Computed values

When a C atom (bonded to 3 H and C; one of 2 alike) of intact adsorbed AlMe2(OiPr) on (0001) face of beta-Si3N4 bearing 6.0 OH and 6.0 NH species per square nanometre (coverage 0.67 per nm²) is calculated with r²SCAN on r²SCAN+rVV10 geometries (remark: the surface is metastable, as it has a lower form), the Bader charge of C (ground state) is -0.01 e, the Bader charge of C (with the core hole, counting its charge) is -1.11 e and the adsorbate's gain of Bader electrons with the core hole (which overstates the charge transfer) is 0.07.
We ran r²SCAN on r²SCAN+rVV10 geometries on a C atom (bonded to 3 H and In; one of 3 alike) of intact adsorbed InMe3 on (10-10) surface of AlN with one NH2 group bound to each outermost aluminum atom and one hydrogen atom to each outermost nitrogen atom (coverage 1.08 per nm²) and found that its Bader charge of C (ground state) is -0.35 e, its Bader charge of C (with the core hole, counting its charge) is -1.20 e, its adsorbate's gain of Bader electrons with the core hole (which overstates the charge transfer) is 0.11 and its range of the initial-state C 1s shifts over the like atoms (highest less lowest) is 0.29 eV.
When a C atom (in C5H13O2Si; bonded to 2 H and 2 C) of reacted Si(nPr)(OMe)3 (split into C5H13O2Si (on W) and CH3O (on W)) on W(110) (clean surface) (coverage 0.67 per nm²) is calculated with r²SCAN on r²SCAN+rVV10 geometries (remark: other products may be lower), the Bader charge of C (ground state) is 0.05 e.
We ran r²SCAN on r²SCAN+rVV10 geometries on a C atom (in C6H18BiClSbSi2; bonded to 3 H and Si; one of 6 alike) of the adsorbed product of the step O-BiCl2* + Sb(SiMe3)3 → O-BiCl(Sb(SiMe3)2)* + SiMe3Cl (earlier: BiCl3 binds at O-H and loses Cl as HCl) on α-cristobalite SiO2(101) with 4.9 single silanols per nm² (coverage 0.61 per nm²) (remark: the product may have lower forms; less sure, as electrons probably drifted into a level that the hole pulls down) and found that its Bader charge of C (with the core hole, counting its charge) is -1.38 e and its adsorbate's gain of Bader electrons with the core hole (which overstates the charge transfer) is 0.08.
We ran r²SCAN on r²SCAN+rVV10 geometries on a C atom (in C8H13Pt; bonded to 3 H and Pt; C-Pt 2.06 Å) of reacted Pt(MeCp)Me3 (split into C8H13Pt (on Ge and Si) and CH3 (on Si)) on bare Si0.5Ge0.5(100), with buckled dimers (p(2×2)) (coverage 0.82 per nm²) (remark: one random arrangement of the alloy; other products may be lower) and found that its Bader charge of C (ground state) is -0.19 e, its Bader charge of C (with the core hole, counting its charge) is -1.08 e and its adsorbate's gain of Bader electrons with the core hole (which overstates the charge transfer) is 0.29.
We ran r²SCAN on r²SCAN+rVV10 geometries on a C atom (in C9H16HfN2; bonded to 3 H and N; one of 3 alike) of the adsorbed product of the step O-Hf(C5H5)(NMe2)2* + O → O-Hf(C5H5)(NMe2)(NMeCH2)* + OH (earlier: HfCp(NMe2)3 binds at O-H and loses NMe2 as HNMe2) on hydroxylated m-HfO2(-111) slab with 2.3 singly coordinated and 2.3 bridge-bonded OH groups per nm² of surface (coverage 0.76 per nm²) (remark: the product may have lower forms) and found that its Bader charge of C (ground state) is 0.29 e, its Bader charge of C (with the core hole, counting its charge) is -0.79 e, its adsorbate's gain of Bader electrons with the core hole (which overstates the charge transfer) is 0.15 and its range of the initial-state C 1s shifts over the like atoms (highest less lowest) is 0.11 eV.
When a C atom (bonded to 3 H and Al; one of 2 alike) of intact adsorbed AlMe3 on bare GaAs (110) substrate (coverage 0.74 per nm²) is calculated with r²SCAN on r²SCAN+rVV10 geometries, the Bader charge of C (ground state) is -0.72 e, the Bader charge of C (with the core hole, counting its charge) is -1.37 e, the adsorbate's gain of Bader electrons with the core hole (which overstates the charge transfer) is 0.20 and the range of the initial-state C 1s shifts over the like atoms (highest less lowest) is 0.11 eV.
When Ir in an interstitial position (Ir_i) in 4H-CSi (4H polytype, charge +3) is calculated with DFT (r2SCAN), the Bader charge of C (mean over 3 atoms 2.2 Å from the defect's centre, the lower in value of 2 sorts there) is -2.44 e, the Bader charge of C (mean over 3 atoms 2.2 Å from the defect's centre, the higher in value of 2 sorts there) is -2.35 e, the Bader charge of Si (mean over 3 atoms 2.2 Å from the defect's centre) is 2.67 e, the Bader charge of Si (mean over 3 atoms 2.7 Å from the defect's centre) is 2.73 e and the Bader charge of Si (mean over 3 atoms 3.6 Å from the defect's centre) is 2.73 e.
We ran r²SCAN on r²SCAN+rVV10 geometries on a C atom (in C3H9Sn; bonded to 3 H and Sn; one of 3 alike) of the adsorbed product of the step O-H* + SnMe4 → O-SnMe3* + CH4 on hydroxylated wurtzite ZnO(0001) surface with 5.6 OH per nm² in bridge sites (coverage 0.92 per nm²) (remark: the slab has an unscreened polarization field; the product may have lower forms) and found that its Bader charge of C (ground state) is -0.42 e, its Bader charge of C (with the core hole, counting its charge) is -1.21 e, its adsorbate's gain of Bader electrons with the core hole (which overstates the charge transfer) is 0.16 and its range of the initial-state C 1s shifts over the like atoms (highest less lowest) is 0.05 eV.
When a C atom (in C2H5Zn; bonded to 3 H and C) of the adsorbed product of the step S-H* + ZnEt2 → S-ZnEt* + C2H6 on zinc-blende ZnS(110) with a monolayer of H2S (one per top-layer Zn) that is one-third dissociated to SH and H (coverage 0.82 per nm²) is calculated with r²SCAN on r²SCAN+rVV10 geometries (remark: the surface is metastable, as it has a lower form; the product may have lower forms), the Bader charge of C (ground state) is 0.00 e, the Bader charge of C (with the core hole, counting its charge) is -1.05 e and the adsorbate's gain of Bader electrons with the core hole (which overstates the charge transfer) is 0.16.
When a C atom (in a molecule with no bond to the surface; bonded to H and 2 C; one of 5 alike) of intact adsorbed benzaldehyde on Si(100)-(2×1) with every dimer capped by one OH and one H, the OH groups aligned on one side of the row (coverage 0.85 per nm²) is calculated with r²SCAN on r²SCAN+rVV10 geometries (remark: the surface is metastable, as it has a lower form; at best metastable, as a reacted form is lower; less sure, as electrons probably drifted into a level that the hole pulls down), the Bader charge of C (with the core hole, counting its charge) is -1.20 e and the adsorbate's gain of Bader electrons with the core hole (which overstates the charge transfer) is 0.07.
We ran r²SCAN on r²SCAN+rVV10 geometries on a C atom (bonded to 2 H, C and S) of intact adsorbed BuSH on bare Ge(100) slab with p(2×2) dimer buckling (coverage 0.78 per nm²) (remark: less sure, as electrons probably drifted into a level that the hole pulls down) and found that its Bader charge of C (with the core hole, counting its charge) is -1.09 e and its adsorbate's gain of Bader electrons with the core hole (which overstates the charge transfer) is 0.31.
When a C atom (in C4H12NSi; bonded to 3 H and C; one of 2 alike) of the adsorbed product of the step N-H* + SiH2(NEt2)2 → N-SiH2(NEt2)* + HNEt2 on NH/TiN(111) (1 ML, bulk-continuation N sites) (coverage 1.08 per nm²) is calculated with r²SCAN on r²SCAN+rVV10 geometries (remark: an idealized termination; the product may have lower forms; the hole is probably overscreened in this small cell; a charge-transfer final state, so the main line may lie higher), the Bader charge of C (with the core hole, counting its charge) is -1.19 e and the adsorbate's gain of Bader electrons with the core hole (which overstates the charge transfer) is 0.70.
We ran r²SCAN on r²SCAN+rVV10 geometries on a C atom (bonded to H and 2 C; one of 2 alike) of intact adsorbed (1,3-cyclohexadiene)(methylcyclopentadienyl)iridium on Ir(111), with a quarter layer of O in fcc hollows (2×2) (coverage 0.98 per nm²) (remark: partly dissociated, with a bond stretched by over 18%; a bond of the surface opens) and found that its Bader charge of C (ground state) is -0.02 e, its Bader charge of C (with the core hole, counting its charge) is -1.25 e and its adsorbate's gain of Bader electrons with the core hole (which overstates the charge transfer) is 0.79.
When a C atom (bonded to 3 H and C; one of 3 alike) of intact adsorbed dicobalt hexacarbonyl tert-butylacetylene on clean c-TaN(100) with a distorted structure (coverage 0.65 per nm²) is calculated with r²SCAN on r²SCAN+rVV10 geometries (remark: the thin slab distorts; the surface is metastable, as it has a lower form; a lower magnetic state wasn't used; partly dissociated, with a bond stretched by over 18%; the hole is probably overscreened in this small cell; a charge-transfer final state, so the main line may lie higher), the Bader charge of C (with the core hole, counting its charge) is -1.07 e and the adsorbate's gain of Bader electrons with the core hole (which overstates the charge transfer) is 0.69.
When a C atom (bonded to H, 2 C and Mo, and to Mo of the surface; one of 2 alike) of intact adsorbed Mo(C6H6)2 on bare Mo(110) (coverage 0.89 per nm²) is calculated with r²SCAN on r²SCAN+rVV10 geometries (remark: partly dissociated, with a bond stretched by over 18%), the Bader charge of C (ground state) is -0.28 e, the Bader charge of C (with the core hole, counting its charge) is -1.19 e and the adsorbate's gain of Bader electrons with the core hole (which overstates the charge transfer) is 0.90.
We ran r²SCAN on r²SCAN+rVV10 geometries on a C atom (in C5H7O2; bonded to 3 H and C; 2.8 Å above the adsorbate-free surface's top heavy atom) of reacted acetylacetone (enol) (split into C5H7O2 (on Ga) and H (on O)) on (010)-oriented β-Ga2O3 with a hydroxylated surface (terminal OH: 5.8 × 10¹⁴ cm⁻², bridging OH: 5.8 × 10¹⁴ cm⁻²) (coverage 0.73 per nm²) (remark: other products may be lower) and found that its Bader charge of C (ground state) is -0.01 e, its Bader charge of C (with the core hole, counting its charge) is -1.12 e and its adsorbate's gain of Bader electrons with the core hole (which overstates the charge transfer) is 0.10.
When a single C atom inserted into amorphous Ta4N (in one cell, at the most stable site, with nearby atoms Ta 2.14, Ta 2.16, Ta 2.21, Ta 2.24, Ta 2.27, Ta 2.30 Å away) is calculated with DFT (r2SCAN) (remark: a learned potential made the glass), the Bader charge of C is -1.87 e, the rough partial volume of C is 4.1 Å³ and the largest displacement of a host atom (one of Ta) is 0.71 Å.
We ran DFT (r2SCAN) on C replacing B adjacent to C replacing N (C_B–C_N) in hexagonal BN (at the measured lattice, charge 0, atom: C with 1 C at 1.37 Å and 2 N at 1.41 Å, part of the defect) and found that its Bader charge of C (ground state) is 0.69 e.
When a C atom (in a molecule with no bond to the surface; bonded to 3 H and C; one of 2 alike) of intact adsorbed tricarbonyl(2,3-dimethylbutadiene)ruthenium on amorphous Al2O3 bearing 7.2 OH groups per square nanometer (coverage 0.90 per nm²) is calculated with r²SCAN on r²SCAN+rVV10 geometries (remark: one small patch, and a learned potential made the glass; the surface is metastable, as it has a lower form), the Bader charge of C (ground state) is -0.03 e, the Bader charge of C (with the core hole, counting its charge) is -1.11 e and the adsorbate's gain of Bader electrons with the core hole (which overstates the charge transfer) is 0.06.
When a C atom (bonded to H and 2 C, and to Pt of the surface; one of 3 alike) of intact adsorbed pyridine on Pt(111) (clean surface) (coverage 0.94 per nm²) is calculated with r²SCAN on r²SCAN+rVV10 geometries, the Bader charge of C (ground state) is -0.08 e, the Bader charge of C (with the core hole, counting its charge) is -1.16 e, the adsorbate's gain of Bader electrons with the core hole (which overstates the charge transfer) is 0.86 and the range of the initial-state C 1s shifts over the like atoms (highest less lowest) is 0.10 eV.
When a C atom (bonded to H and 2 C, and to Cu of the surface) of intact adsorbed hexafluoroacetylacetone (enol) on bare Cu2O (111) substrate (coverage 0.81 per nm²) is calculated with r²SCAN on r²SCAN+rVV10 geometries (remark: another termination may be more stable; the surface is metastable, as it has a lower form; includes a rearrangement of the slab; at best metastable, as a reacted form is lower), the Bader charge of C (ground state) is -0.17 e, the Bader charge of C (with the core hole, counting its charge) is -1.13 e and the adsorbate's gain of Bader electrons with the core hole (which overstates the charge transfer) is 0.40.
We ran DFT (r2SCAN) on C trapped at a vacancy of Ti in RuTi (Pm-3m) (C next to 4 Ru and 1 Ti) and found that its Bader charge of C is -0.88 e and its Bader volume of C is 10.4 Å³.
We ran r²SCAN on r²SCAN+rVV10 geometries on a C atom (in C4MoO4; bonded to O and Mo, and to 3 Ti of the surface; one of 3 alike) of reacted Mo(CO)6 (split into C4MoO4 (on Ti), C (on Ti), O (on Ti) and CO (on Ti)) on Ti(0001) (clean surface) (coverage 0.84 per nm²) (remark: other products may be lower) and found that its Bader charge of C (ground state) is -0.54 e, its Bader charge of C (with the core hole, counting its charge) is -0.85 e, its adsorbate's gain of Bader electrons with the core hole (which overstates the charge transfer) is 0.95 and its range of the initial-state C 1s shifts over the like atoms (highest less lowest) is 0.50 eV.
When a C atom (bonded to H and 2 C; C-C 1.39 Å) of intact adsorbed pyridine on bare GaN (10-10) substrate (coverage 1.01 per nm²) is calculated with r²SCAN on r²SCAN+rVV10 geometries, the Bader charge of C (ground state) is -0.09 e.
When a C atom (in a molecule with no bond to the surface; bonded to 2 H and 2 C; one of 4 alike) of intact adsorbed HexSH on H-covered Ru(0001) (θ = 1 ML, fcc sites) (coverage 0.99 per nm²) is calculated with r²SCAN on r²SCAN+rVV10 geometries (remark: the hole is probably overscreened in this small cell), the Bader charge of C (with the core hole, counting its charge) is -1.05 e and the adsorbate's gain of Bader electrons with the core hole (which overstates the charge transfer) is 0.18.
When a C atom (in C2H3O2; bonded to 2 O and C) of reacted acetic acid (split into C2H3O2 (on Sn) and H (on O)) on clean rutile SnO2(110) surface (coverage 0.78 per nm²) is calculated with r²SCAN on r²SCAN+rVV10 geometries (remark: other products may be lower), the Bader charge of C (ground state) is 1.61 e.
We ran r²SCAN on r²SCAN+rVV10 geometries on a C atom (bonded to 3 H and C) of intact adsorbed BuOH on Co(0001) (clean surface) (coverage 1.19 per nm²) (remark: the hole is probably overscreened in this small cell) and found that its Bader charge of C (with the core hole, counting its charge) is -1.11 e and its adsorbate's gain of Bader electrons with the core hole (which overstates the charge transfer) is 0.31.
We ran DFT (r2SCAN) on a C atom (bonded to 5 Ti at 2.00 to 2.11 Å; 2.0 Å from the defect's centre; 2.2 Å into the electrode from the electrode's other outer plane) at a Ti vacancy (4.1 Å into the electrode from the electrode's outer plane) in a stack of (001)-oriented monoclinic HfO2 between (001)-oriented Ti3AlC electrodes (remark: one small model of the interface; the stack's own moments are left out) and found that its Bader charge of C (ground state) is -2.05 e.
We ran r²SCAN on r²SCAN+rVV10 geometries on a C atom (bonded to 3 H and Al; one of 2 alike) of intact adsorbed AlMe2(OiPr) on Al(111) (clean surface) (coverage 0.91 per nm²) and found that its Bader charge of C (ground state) is -0.71 e, its Bader charge of C (with the core hole, counting its charge) is -1.38 e and its adsorbate's gain of Bader electrons with the core hole (which overstates the charge transfer) is 0.60.
We ran r²SCAN on r²SCAN+rVV10 geometries on a C atom (bonded to 3 H and Si; one of 3 alike) of intact adsorbed SiMe3(NH2) on Cu(111) (clean surface) (coverage 1.14 per nm²) (remark: the hole is probably overscreened in this small cell) and found that its Bader charge of C (with the core hole, counting its charge) is -1.45 e and its adsorbate's gain of Bader electrons with the core hole (which overstates the charge transfer) is 0.34.
We ran r²SCAN on r²SCAN+rVV10 geometries on a C atom (bonded to H and 2 C; one of 4 alike) of intact adsorbed benzotriazole on monoclinic ZrO2(-111) hydroxylated to 4.5 bridged OH groups/nm² (coverage 0.75 per nm²) (remark: at best metastable, as a reacted form is lower; a bond of the surface opens) and found that its Bader charge of C (ground state) is 0.15 e, its Bader charge of C (with the core hole, counting its charge) is -1.25 e, its adsorbate's gain of Bader electrons with the core hole (which overstates the charge transfer) is 0.11 and its range of the initial-state C 1s shifts over the like atoms (highest less lowest) is 0.20 eV.